r2SCAN+rVV10 run on HfO2 (monoclinic, P21/c) with an overall Al cation-site occupancy of 12.5%, a compensating O-site vacancy fraction of 3.12% and dopants filling in sequence consecutive cation planes parallel to the polar phase's ac plane, no external stress, supercell composition Hf28Al4O62 finished: effective number of nearest neighbors of Al = 4.5, mean bond length at Al sites = 1.846 Å, effective number of nearest neighbors of Hf = 6.5, mean bond length at Hf sites = 2.113 Å, effective number of nearest neighbors of O = 3.2, mean bond length at O sites = 2.074 Å
r2SCAN+rVV10 run on Al-doped, O-deficient anatase TiO2 (2 Al_Ti + 1 V_O in 16 f.u.), single quasirandom supercell with P1 symmetry at zero stress (remark: not checked against measurements) finished: effective number of neighbours coordinating aluminum = 5.5, greatest distance of any Al atom from its ideal site = 0.19 Å, greatest distance of any O atom from its ideal site = 0.34 Å
r2SCAN+rVV10 run on B3-type Al0.75Sc0.25N:Hf with cation-site occupancies of 6.25% Hf and 2.08% compensating vacancies, fully relaxed, single Al32Sc12Hf3N48 SQS finished: effective number of nearest neighbors of Al = 4.0, mean bond length at Al sites = 1.910 Å, effective number of nearest neighbors of Sc = 3.9, mean bond length at Sc sites = 2.067 Å, effective number of nearest neighbors of Hf = 3.9, mean bond length at Hf sites = 2.028 Å
r2SCAN+rVV10 run on vacancy-compensated P21/c HfO2 with 6.25 cation% Al and 1.56% of the O sites empty (dopants filling adjacent cation layers in sequence, layer normal along c of the polar phase), no external stress, supercell composition Hf30Al2O63 finished: effective number of nearest neighbors of Al = 4.4, mean bond length at Al sites = 1.891 Å, effective number of nearest neighbors of Hf = 6.6, mean bond length at Hf sites = 2.120 Å, effective number of nearest neighbors of O = 3.3, mean bond length at O sites = 2.106 Å
r2SCAN+rVV10 run on rocksalt (RS) Al0.67Sc0.33N supercell with substitutional doping of 2.08 Ti per 100 cations and 2.08 C per 100 anions, fully relaxed, single Al31Sc16TiCN47 SQS finished: effective number of nearest neighbors of Al = 5.8, mean bond length at Al sites = 2.071 Å, effective number of nearest neighbors of Sc = 5.9, mean bond length at Sc sites = 2.164 Å, effective number of nearest neighbors of Ti = 5.7, mean bond length at Ti sites = 2.082 Å
r2SCAN+rVV10 run on rock salt Al0.67Sc0.33N with Ge on 6.25% of the cation sites and compensating vacancies on 2.08% of the cation sites, stress-free, one quasi-random Al28Sc16Ge3N48 cell finished: effective number of nearest neighbors of Al = 5.8, mean bond length at Al sites = 2.064 Å, effective number of nearest neighbors of Sc = 5.9, mean bond length at Sc sites = 2.165 Å, effective number of nearest neighbors of Ge = 5.8, mean bond length at Ge sites = 2.049 Å
r2SCAN+rVV10 run on wurtzite AlN with compensating vacancies on 2.08% of the cation sites and compensating vacancies on 2.08% of the N sites, stress-free, Al47N47 cell finished: effective number of nearest neighbors of Al = 3.9, mean bond length at Al sites = 1.885 Å, effective number of nearest neighbors of N = 3.9, mean bond length at N sites = 1.885 Å
r2SCAN+rVV10 run on cubic (zinc blende) Al0.75Sc0.25N with 6.25 cation% substitutional Be and compensating N vacancies (2.08% of N sites), fully relaxed, single Al33Sc12Be3N47 SQS finished: effective number of nearest neighbors of Al = 4.0, mean bond length at Al sites = 1.904 Å, effective number of nearest neighbors of Sc = 3.8, mean bond length at Sc sites = 2.056 Å, effective number of nearest neighbors of Be = 3.3, mean bond length at Be sites = 1.743 Å
r2SCAN+rVV10 run on sphalerite-structure Al0.75Sc0.25N:Gd (12.5 at.% of cations), fully relaxed, single Al30Sc12Gd6N48 SQS finished: effective number of nearest neighbors of Al = 4.0, mean bond length at Al sites = 1.919 Å, effective number of nearest neighbors of Sc = 4.0, mean bond length at Sc sites = 2.080 Å, effective number of nearest neighbors of Gd = 4.0, mean bond length at Gd sites = 2.244 Å
r2SCAN+rVV10 run on wurtzite Al0.75Sc0.25N with Ga on 16.7% of the cation sites, stress-free, one quasi-random Al28Sc12Ga8N48 cell finished: effective number of nearest neighbors of Al = 4.0, mean bond length at Al sites = 1.901 Å, effective number of nearest neighbors of Ga = 4.0, mean bond length at Ga sites = 1.957 Å, effective number of nearest neighbors of Sc = 4.0, mean bond length at Sc sites = 2.073 Å
r2SCAN+rVV10 run on wurtzite-type Al0.75Sc0.25N containing Zr at 12.5% of cation sites and charge-balancing cation vacancies at 4.17% of cation sites, fully relaxed, single Al28Sc12Zr6N48 SQS finished: effective number of nearest neighbors of Al = 4.0, mean bond length at Al sites = 1.906 Å, effective number of nearest neighbors of Zr = 4.4, mean bond length at Zr sites = 2.104 Å, effective number of nearest neighbors of Sc = 4.1, mean bond length at Sc sites = 2.096 Å
r2SCAN+rVV10 run on Al-doped polar orthorhombic ZrO2 (Pca2₁) with Al on 6.25% of cation sites, compensating vacancies on 1.56% of O sites, and the dopants filling adjacent cation planes normal to b in turn, no external stress, supercell composition Zr30Al2O63 finished: effective number of nearest neighbors of Al = 5.2, mean bond length at Al sites = 1.909 Å, effective number of nearest neighbors of Zr = 6.5, mean bond length at Zr sites = 2.135 Å, effective number of nearest neighbors of O = 3.2, mean bond length at O sites = 2.118 Å
r2SCAN+rVV10 run on AlN with dual cation substitution by Ca (25%) and Zr (25%) in the layered-hexagonal (h-BN-type) phase, layers held planar, fully relaxed, single Al24Ca12Zr12N48 SQS finished: effective number of nearest neighbors of Al = 4.1, mean bond length at Al sites = 1.977 Å, effective number of nearest neighbors of Ca = 4.7, mean bond length at Ca sites = 2.310 Å, effective number of nearest neighbors of Zr = 4.5, mean bond length at Zr sites = 2.121 Å
r2SCAN+rVV10 run on planar-constrained hexagonal h-Al0.67Sc0.33N with 8.33% of the cations replaced by B, film constrained in plane to the (0001) net of the wurtzite phase, equibiaxial strain 0%, alloy modeled by one Al28Sc16B4N48 SQS finished: effective number of nearest neighbors of Al = 3.5, mean bond length at Al sites = 1.870 Å, effective number of nearest neighbors of Sc = 4.3, mean bond length at Sc sites = 2.067 Å, effective number of nearest neighbors of B = 2.9, mean bond length at B sites = 1.512 Å
r2SCAN+rVV10 run on rock-salt Al0.67Sc0.33N doped with 12.5 at.% Gd (cation basis), fully relaxed, single Al26Sc16Gd6N48 SQS finished: effective number of nearest neighbors of Al = 5.2, mean bond length at Al sites = 2.063 Å, effective number of nearest neighbors of Sc = 5.5, mean bond length at Sc sites = 2.187 Å, effective number of nearest neighbors of Gd = 5.7, mean bond length at Gd sites = 2.327 Å
r2SCAN+rVV10 run on layered hexagonal (held flat) AlN with Sc on 16.7% of the cation sites, clamped to the wurtzite phase's (0001) plane at +2% biaxial strain, one quasi-random Al40Sc8N48 cell finished: effective number of nearest neighbors of Al = 4.0, mean bond length at Al sites = 1.891 Å, effective number of nearest neighbors of Sc = 4.6, mean bond length at Sc sites = 2.055 Å, effective number of nearest neighbors of N = 4.0, mean bond length at N sites = 1.912 Å
r2SCAN+rVV10 run on sphalerite-type Al0.67Sc0.33N with 8.33% Mg occupancy of the cation sites and 8.33% O occupancy of the anion sites, fully relaxed, single Al28Sc16Mg4N44O4 SQS finished: effective number of nearest neighbors of Al = 4.0, mean bond length at Al sites = 1.909 Å, effective number of nearest neighbors of Sc = 4.0, mean bond length at Sc sites = 2.066 Å, effective number of nearest neighbors of Mg = 4.0, mean bond length at Mg sites = 2.039 Å
r2SCAN+rVV10 run on LaAlO3 with the perovskite structure, epitaxial (001) film at +3% misfit strain, orthorhombic Imma (remark: not checked against measurements) finished: effective number of neighbours coordinating aluminum = 5.9, greatest distance of any Al atom from its ideal site = 0.00 Å, greatest distance of any O atom from its ideal site = 0.25 Å
r2SCAN+rVV10 run on wurtzite AlN with Lu on 16.7% of the cation sites, stress-free, one quasi-random Al40Lu8N48 cell finished: effective number of nearest neighbors of Al = 4.0, mean bond length at Al sites = 1.904 Å, effective number of nearest neighbors of Lu = 4.0, mean bond length at Lu sites = 2.150 Å, effective number of nearest neighbors of N = 3.8, mean bond length at N sites = 1.922 Å
r2SCAN+rVV10 run on rock salt Al0.75Sc0.25N with Zn on 2.08% of the cation sites and O on 2.08% of the anion sites, stress-free, one quasi-random Al35Sc12ZnN47O cell finished: effective number of nearest neighbors of Al = 5.9, mean bond length at Al sites = 2.054 Å, effective number of nearest neighbors of Sc = 5.9, mean bond length at Sc sites = 2.151 Å, effective number of nearest neighbors of Zn = 5.8, mean bond length at Zn sites = 2.141 Å